First-principles data

1. Bi1 O3 Y1 [R3c], Y-site vacancy (VY): r2SCAN, against HSE06's band edges donor level below the CBM 3.28 eV, acceptor charge transition level referenced to the VBM 1.03 eV
2. Al3 In1 N4 [Cm], C replacing N (CN): r2SCAN, against HSE06's band edges donor level below the CBM 2.72 eV, depth ΔE of the deepest defect level from the closer of E$_{c}$ and E$_{v}$ 1.67 eV, dopant acceptor level above the VBM 1.84 eV
3. β-MgMoO4 [C2/m], O on Mg's site: r2SCAN, against HSE06's band edges donor level below the CBM 3.62 eV, acceptor charge transition level referenced to the VBM 1.57 eV, depth ΔE of the deepest defect level from the closer of E$_{c}$ and E$_{v}$ 2.26 eV
4. Li3 Pa1 S4 [P2/c], Hf replacing Pa (HfPa): r2SCAN, against HSE06's band edges donor level below the CBM 1.83 eV, acceptor charge transition level referenced to the VBM 0.94 eV, defect-related photoluminescence (PL) peak energy 1.28 eV, classical energy barrier to non-radiative capture at the defect 0.47 eV